Computed values

Crystal; Space group; System; Theory; Remark; Result
CuCaBaO3; P-1; Pb substitutional on Ba (Pb_Ba), 1-in-6 replacement; rev-vdW-DF2; -; density of electronic states g(E) within roughly 0.4 eV on either side of the Fermi level 0.130 states/eV per atom
Co4AgSe8; I-4m2; neutral Se vacancy (3-fold site), 26-atom cell; DFT-HSE06; -; density of electronic states g(E) within roughly 0.4 eV on either side of the Fermi level 0.312 states/eV per atom
full-Heusler Fe2MnSi; -; -; optPBE-vdW; -; "density of electronic states g(E) within roughly 0.4 eV on either side of the Fermi level 0.816 states/eV per atom; spin polarisation of the electronic states near the Fermi level 85.97 %; maximum spin magnetic moment on a single atom 2.436 Bohr magnetons"
AlLa2Si2; P4/mbm; neutral La vacancy defect (Vac_La), periodic cell with 30 atoms; DFT-r2SCAN; -; density of electronic states g(E) within roughly 0.4 eV on either side of the Fermi level 0.394 states/eV per atom
MoLaO4; C2/c; -; DFT-r2SCAN; -; "density of electronic states g(E) within roughly 0.4 eV on either side of the Fermi level 0.206 states/eV per atom; spin polarisation of the electronic states near the Fermi level 97.06 %; maximum spin magnetic moment on a single atom 0.542 Bohr magnetons"
WP2; C2/m; Nb substituting for W, 1 in 12; DFT-HSE06; -; density of electronic states g(E) within roughly 0.4 eV on either side of the Fermi level 0.237 states/eV per atom
NbCo4Ni; F-43m; -; DFT-r2SCAN; -; "density of electronic states g(E) within roughly 0.4 eV on either side of the Fermi level 1.069 states/eV per atom; spin polarisation of the electronic states near the Fermi level -58.83 %; maximum spin magnetic moment on a single atom 1.770 Bohr magnetons"
La2Pd4AuSb3; P-4m2; -; WC; -; density of electronic states g(E) within roughly 0.4 eV on either side of the Fermi level 0.459 states/eV per atom
Zn2Cu2Ca3Sb4; P-3m1; neutral Zn antisite on the Sb site (Zn_Sb) (4-fold site), periodic cell with 44 atoms; TASK; -; density of electronic states g(E) within roughly 0.4 eV on either side of the Fermi level 0.153 states/eV per atom
RhNbSe2Te2; Pm; S substituting for Se (next to 2 Nb and 1 Rh), 1 in 8; DFT (LDA); -; density of electronic states g(E) within roughly 0.4 eV on either side of the Fermi level 0.302 states/eV per atom
Al3Ga4Ba; P4/mmm; Zn substitutional on Al (Zn_Al) (8-fold site), 16.7% Zn doping; r2SCAN+SOC; doubtful: the k-mesh, or the interpolation on it, may be too coarse; density of electronic states g(E) within roughly 0.4 eV on either side of the Fermi level 0.233 states/eV per atom
Al3NiY3; P-1; neutral Ni interstitial (Ni_i), periodic cell with 28 atoms; TASK; -; density of electronic states g(E) within roughly 0.4 eV on either side of the Fermi level 0.638 states/eV per atom
Hf3SSe3Te2; P3m1; Sb substitutional on S (Sb_S), 1-in-4 replacement; TM; -; density of electronic states g(E) within roughly 0.4 eV on either side of the Fermi level 0.229 states/eV per atom
Y7Au2Te2; Imm2; Se substituting for Te (8-fold site), 1 in 6; DFT-PBEsol; -; density of electronic states g(E) within roughly 0.4 eV on either side of the Fermi level 0.960 states/eV per atom
SbAsAg2Se4; P2/m; -; DFT (LDA); -; density of electronic states g(E) within roughly 0.4 eV on either side of the Fermi level 0.200 states/eV per atom
GaPt6Ta; P4/mmm; neutral Pt vacancy defect (Vac_Pt) (next to 4 Ga and 8 Pt), periodic cell with 32 atoms; DFT-PBEsol; -; density of electronic states g(E) within roughly 0.4 eV on either side of the Fermi level 0.338 states/eV per atom
4H-NbSe2; P-6m2; -; MS-B86bl; -; density of electronic states g(E) within roughly 0.4 eV on either side of the Fermi level 0.719 states/eV per atom
WRuO5; Pmma; -; DFT-r2SCAN; -; density of electronic states g(E) within roughly 0.4 eV on either side of the Fermi level 0.187 states/eV per atom
In5Sc3; Cmmm; neutral In vacancy defect (Vac_In) (site 1 of 3), periodic cell with 32 atoms; HSE12s; -; density of electronic states g(E) within roughly 0.4 eV on either side of the Fermi level 0.488 states/eV per atom
copper germanium selenide; P31m; neutral Ge vacancy defect (Vac_Ge), periodic cell with 36 atoms; DFT-PBEsol; -; density of electronic states g(E) within roughly 0.4 eV on either side of the Fermi level 0.424 states/eV per atom
RuV15; Pm-3m; neutral vanadium vacancy defect (Va_V) (site 3 of 4), periodic cell with 32 atoms; DFT-r2SCAN; -; density of electronic states g(E) within roughly 0.4 eV on either side of the Fermi level 1.325 states/eV per atom
Au6ZnGa; C2/m; neutral Au vacancy (next to 12 Au), 32-atom cell; DFT-HSE06; doubtful; density of electronic states g(E) within roughly 0.4 eV on either side of the Fermi level 0.216 states/eV per atom
BaIrF6; R-3m; La substituting for Ba, 1 in 8; vdW-DF2; -; "density of electronic states g(E) within roughly 0.4 eV on either side of the Fermi level 0.637 states/eV per atom; spin polarisation of the electronic states near the Fermi level -54.23 %; M_tot per cell 7 Bohr magnetons; maximum spin magnetic moment on a single atom 0.652 Bohr magnetons"
Hf3ZrSe7Te; P3m1; neutral Hf vacancy (site 2 of 3), 36-atom cell; mBEEF; -; density of electronic states g(E) within roughly 0.4 eV on either side of the Fermi level 0.306 states/eV per atom
ZrNbNi2Ge4; P4mm; neutral Ge vacancy (site 1 of 3), 32-atom cell; DFT-r2SCAN; -; "density of electronic states g(E) within roughly 0.4 eV on either side of the Fermi level 0.534 states/eV per atom; spin polarisation of the electronic states near the Fermi level -8.87 %; M_tot per cell 4.138 Bohr magnetons; maximum spin magnetic moment on a single atom 0.433 Bohr magnetons"
Pd3Ca2Sb4; I4/mmm; neutral Pd interstitial (Pd_i), periodic cell with 36 atoms; rev-vdW-DF2; -; density of electronic states g(E) within roughly 0.4 eV on either side of the Fermi level 0.396 states/eV per atom
Ag2ClF2; Fddd; Br substitutional on Cl (Br_Cl), 1-in-6 replacement; SOGGA; -; density of electronic states g(E) within roughly 0.4 eV on either side of the Fermi level 0.543 states/eV per atom
Ru2CoCu4Al; R3m; Pb substituting for Al, 1 in 4; DFT (LDA); -; "density of electronic states g(E) within roughly 0.4 eV on either side of the Fermi level 0.863 states/eV per atom; spin polarisation of the electronic states near the Fermi level -16.30 %; M_tot per cell 8.089 Bohr magnetons; maximum spin magnetic moment on a single atom 1.442 Bohr magnetons"
AlNi3Co3Nb; Amm2; Sn substitutional on Al (Sn_Al), 1-in-4 replacement; r2SCAN+rVV10; -; "density of electronic states g(E) within roughly 0.4 eV on either side of the Fermi level 0.710 states/eV per atom; spin polarisation of the electronic states near the Fermi level -42.68 %; M_tot per cell 15 Bohr magnetons; maximum spin magnetic moment on a single atom 1.440 Bohr magnetons"
In4AsSb3; P-1; S substitutional on As (S_As), 1-in-4 replacement; DFT-r2SCAN; -; density of electronic states g(E) within roughly 0.4 eV on either side of the Fermi level 0.490 states/eV per atom
uranium oxysulfide; P4/nmm; Br substitutional on S (Br_S), 1-in-8 replacement; SCAN+rVV10; doubtful; "density of electronic states g(E) within roughly 0.4 eV on either side of the Fermi level 1.730 states/eV per atom; spin polarisation of the electronic states near the Fermi level 98.07 %"
InNbHfC; P-3m1; -; vdW-DF-cx; -; density of electronic states g(E) within roughly 0.4 eV on either side of the Fermi level 0.346 states/eV per atom